{"compound": "La2PoO2", "space_group": "I4/mmm", "method": "r2SCAN", "m*_DOS (electrons) [mₑ]": 4.3, "electron effective density of states (Nc) at 300 K [cm^-3]": 2.2e+20, "energy distance from the lowest conduction band to the next [eV]": 0.23, "effective hole mass [mₑ]": 0.50, "hole density-of-states effective mass [mₑ]": 2.9, "effective density of states for holes at T = 300 K [cm^-3]": 1.2e+20}
{"compound": "InPtPd4", "space_group": "Cmmm, No. 65", "method": "r2SCAN", "unscreened Drude ħω_p [eV]": 4.74, "lowest principal unscreened plasma frequency [eV]": 4.18, "first (lowest) plasmon energy [eV]": 21.72, "plasmonic quality factor −ε1/ε2 at 633 nm": 0.62, "αs (opaque sample) [%]": 32, "T_vis of a 10 nm film [%]": 25}